DFT results

MgZnNiTi3O9 in P3 / r²SCAN+U / per-axis rms displacement of Mg atoms from equilibrium at 0 K 0.050 angstrom / per-axis rms displacement of Zn atoms from equilibrium at 0 K 0.042 angstrom / per-axis rms displacement of Ni atoms from equilibrium at 0 K 0.039 angstrom / per-axis rms displacement of Ti atoms from equilibrium at 0 K 0.038 angstrom / per-axis rms displacement of O atoms from equilibrium at 0 K 0.053 angstrom
K2NaGaAs2 in Ibam / HSE06 + spin-orbit coupling / undoped thermopower at 900 K with ∇T along a -623 μV/K / Seebeck coefficient along b at zero doping and T = 900 K -964 μV/K / intrinsic S_cc(900 K) -854 μV/K
SrGa2S4 in Fddd, at 600 K / r2SCAN / phonon frequency below which 50% of the heat is carried for a grain size of 100 nm 43 1/cm / phonon frequency below which 90% of the heat is carried for a grain size of 100 nm 96 1/cm
CaSnO3 in Pnma / r2SCAN / valence band edge slope dE_v/dT at 300 K with fixed lattice parameters 0.46 meV/K / zero-point renormalization of the valence band maximum at fixed lattice parameters 316 meV / valence band edge shift at 300 K (fixed lattice) 389 meV
L11 AgSbTe2, free carriers (electrons) / HSE06 + spin-orbit coupling / absolute Seebeck coefficient S(T = 900 K) at doping level N = 1e+18 cm⁻³ 19 μV/K / absolute Seebeck coefficient S(T = 900 K) at doping level N = 1e+19 cm⁻³ 17 μV/K / absolute Seebeck coefficient S(T = 900 K) at doping level N = 1e+20 cm⁻³ 3 μV/K / absolute Seebeck coefficient S(T = 900 K) at doping level N = 1e+21 cm⁻³ -73 μV/K
SrMn2F6 in P-31m, at T = 300 K / r²SCAN+U / median heat-carrier MFP 14 nm / median speed of heat-carrying phonons 2.4 km s⁻¹ / median heat-carrier lifetime 5.3 ps
monoclinic Cu2GeS3 in Cc / r2SCAN / valence band edge slope dE_v/dT at 300 K with fixed lattice parameters -0.06 meV/K / zero-point renormalization of the valence band maximum at fixed lattice parameters 6 meV / valence band edge shift at 300 K (fixed lattice) -12 meV
paracelsian (BaAl2Si2O8) / r2SCAN / optical dielectric constant 2.52 / ionic permittivity 3.91 / RI 1.59 / birefringence Δn 0.015 / reflectance R (hν < E_g) 0.051 / electronic polarizability volume 15.0 Å³ per formula unit [experiment: refractive index 1.5824 (paracelsian, at 589 nm); BaAl2Si2O8 (celsian, C2/c): size of the birefringence 0.01 (at 589 nm)]
NbV3O8 in Cm / r²SCAN+U and HSE06 / C46 -8.4 GPa
GaF3 in Cmcm / r2SCAN (remark: without LO-TO splitting) / highest phonon wavenumber at q = 0 (without LO–TO splitting) 656 1/cm
DySI in Pmmn / r²SCAN+rVV10 / average self-force constant of Dy 138 N/m / average self-force constant of S 118 N/m / average self-force constant of I 56 N/m
AgAlSnTe4 in I-4, p-type transport / HSE06 + spin-orbit coupling / absolute Seebeck coefficient S(T = 900 K) at doping level N = 1e+18 cm⁻³ 581 μV/K / absolute Seebeck coefficient S(T = 900 K) at doping level N = 1e+19 cm⁻³ 406 μV/K / absolute Seebeck coefficient S(T = 900 K) at doping level N = 1e+20 cm⁻³ 239 μV/K / absolute Seebeck coefficient S(T = 900 K) at doping level N = 1e+21 cm⁻³ 114 μV/K